Simulation summary

Compound & System & Method & Remark & Result \\
\hline
gas-phase reaction GeH3(NiPr2) → GeH3 + NiPr2 & - & a collision-limit estimate on r²SCAN-D4//PBE0-D3(BJ) & not checked against measurements & upper bound on log10(k∞/s⁻¹) at 200 °C -9.3; upper bound on log10(k∞/s⁻¹) at 300 °C -4.4; upper bound on log10(k∞/s⁻¹) at 400 °C -1.0 \\
gas-phase reaction InH2(hmds) → InH2 + hmds & hmds: bis(trimethylsilyl)amido & a collision-limit estimate on PBE0-D3(BJ) & not checked against measurements & upper bound on log10(k∞/s⁻¹) at 200 °C -17.1; upper bound on log10(k∞/s⁻¹) at 300 °C -10.8; upper bound on log10(k∞/s⁻¹) at 400 °C -6.3 \\
gas-phase reaction SiH(NMe2)3 → SiH(NMe2)2 + NMe2 & - & a collision-limit estimate on ωB97M-V//PBE0-D3(BJ) & not checked against measurements & upper bound on log10(k∞/s⁻¹) at 200 °C -24.6; upper bound on log10(k∞/s⁻¹) at 300 °C -16.7; upper bound on log10(k∞/s⁻¹) at 400 °C -11.1 \\
gas-phase reaction Zn(CH2tBu)Cl → ZnCl + CH2tBu & - & a collision-limit estimate on r²SCAN-D4//PBE0-D3(BJ) & not checked against measurements & upper bound on log10(k∞/s⁻¹) at 200 °C -11.9; upper bound on log10(k∞/s⁻¹) at 300 °C -6.4; upper bound on log10(k∞/s⁻¹) at 400 °C -2.6 \\
gas-phase reaction ZnMe(hmds) → ZnMe + hmds & hmds: bis(trimethylsilyl)amido & a collision-limit estimate on r²SCAN-D4//PBE0-D3(BJ) & not checked against measurements & upper bound on log10(k∞/s⁻¹) at 200 °C -22.1; upper bound on log10(k∞/s⁻¹) at 300 °C -14.9; upper bound on log10(k∞/s⁻¹) at 400 °C -9.8 \\
gas-phase reaction Ge(allyl)Cl3 → GeCl3 + allyl & - & a collision-limit estimate on ωB97M-V//PBE0-D3(BJ) & not checked against measurements & upper bound on log10(k∞/s⁻¹) at 200 °C -9.7; upper bound on log10(k∞/s⁻¹) at 300 °C -4.7; upper bound on log10(k∞/s⁻¹) at 400 °C -1.2 \\
the gas-phase reaction B(NMe2)(OiPr)2 → B(NMe2)(OiPr) + OiPr & - & a collision-limit estimate on PBE0-D3(BJ) & not checked against measurements & upper bound on log10(k∞/s⁻¹) at 200 °C -35.3; upper bound on log10(k∞/s⁻¹) at 300 °C -25.4; upper bound on log10(k∞/s⁻¹) at 400 °C -18.4 \\
the gas-phase reaction [SnF2]2 → 2 SnF2 & - & a collision-limit estimate on PBE0-D3(BJ) & not checked against measurements & upper bound on log10(k∞/s⁻¹) at 200 °C 1.7; upper bound on log10(k∞/s⁻¹) at 300 °C 4.6; upper bound on log10(k∞/s⁻¹) at 400 °C 6.5 \\
gas-phase reaction MgCp2(NH2Me) → MgCp2 + MeNH2 & - & a collision-limit estimate on CCSD(T)//PBE0-D3(BJ) & not checked against measurements; at the collision or kT/h limit & upper bound on log10(k∞/s⁻¹) at 300 °C 13.1 \\
gas-phase reaction YMeCl2 → YCl2 + Me & - & a collision-limit estimate on CCSD(T)//PBE0-D3(BJ) & not checked against measurements & upper bound on log10(k∞/s⁻¹) at 200 °C -13.8; upper bound on log10(k∞/s⁻¹) at 300 °C -8.4; upper bound on log10(k∞/s⁻¹) at 400 °C -4.6 \\
gas-phase reaction SnMe3(OSiMe3) → SnMe3 + OSiMe3 & - & a collision-limit estimate on CCSD(T)//PBE0-D3(BJ) & not checked against measurements & upper bound on log10(k∞/s⁻¹) at 200 °C -28.6; upper bound on log10(k∞/s⁻¹) at 300 °C -20.2; upper bound on log10(k∞/s⁻¹) at 400 °C -14.3 \\
gas-phase reaction ZnMe(OH) → ZnMe + OH & - & a collision-limit estimate on ωB97M(2)//PBE0-D3(BJ) & not checked against measurements & upper bound on log10(k∞/s⁻¹) at 200 °C -31.0; upper bound on log10(k∞/s⁻¹) at 300 °C -22.6; upper bound on log10(k∞/s⁻¹) at 400 °C -16.8 \\